Simulation summary

compound	system	functional	remark	result
a-Si₃N₄ (4.3 F nm⁻², 4.3 NH nm⁻²)	etch step (*N)2(*NH)SiF + CHF3(g) → (*N)2SiF2 + *NH(CHF2) (CHF3 breaking the Si-N back bond (to *NH)), at the silicon atom that originally has one 1.59 Å Si-F bond and 1.69, 1.80 and 1.84 Å Si-N bonds, losing the 1.69 Å bond, 1.16 nm² per cell	r2SCAN+rVV10	one patch of a glass that a learned potential made; one site of one small amorphous model; the surface is metastable, as it has a lower form	calculated band gap of the thin slab before the reaction step, including surface states 4.04 eV
α-cristobalite SiO₂(101) surface with 4.9 single silanol groups/nm²	reaction O-SiHMe(OEt)* + H2O → O-SiHMe(OH)* + EtOH (co-reactant's ligand exchange; following O-H* + SiHMe(OEt)2 → O-SiHMe(OEt)* + EtOH; the grafted Si is bonded to one O of the surface), cell area 1.63 nm²	HSE06-D3(BJ)//r2SCAN+rVV10	-	calculated thin-slab band gap including surface states before the reaction 7.00 eV; slab HOMO energy vs. vacuum before reaction -7.96 eV; E_LUMO of the slab vs. vacuum (before the step) -0.96 eV; calculated E_LUMO − E_HOMO of the thin slab in the TS configuration (surface states counted) 6.13 eV; calculated energy gap of the reacted thin slab including surface states once any gaseous product has left 7.32 eV; ε_HOMO of the product slab relative to the vacuum level after removal of any volatile product -8.62 eV
Br-terminated Ge(100)-(2×1) (one Br per dimer atom)	etch step (*Ge)GeBr3 + HBr(g) → *GeH + GeBr4(g) (HBr breaking the last Ge-Ge back bond; once the site has reacted with 2 Br2), cell area 1.28 nm²	r2SCAN+rVV10	includes the strain of a crowded layer; its k-points omit Γ, so the gap may be too wide; other bonds change too; the saddle covers only a later part of the step	calculated thin-slab energy gap at the reaction saddle point, taking surface states into account 0.89 eV
H-terminated Si(100)-(2×1) with one H per dimer atom	reaction Si-H* + SiH3Me → Si-SiH2Me* + H2 (ligand exchange on a hydrogen-ended surface), cell area 1.18 nm²	HSE06-D3(BJ)//r2SCAN+rVV10	its k-points omit Γ, so the gap may be too wide	calculated thin-slab band gap including surface states before the reaction 2.12 eV; slab HOMO energy vs. vacuum before reaction -5.50 eV; E_LUMO of the slab vs. vacuum (before the step) -3.38 eV; calculated E_LUMO − E_HOMO of the thin slab in the TS configuration (surface states counted) 2.11 eV; calculated energy gap of the reacted thin slab including surface states once any gaseous product has left 2.12 eV; ε_HOMO of the product slab relative to the vacuum level after removal of any volatile product -5.36 eV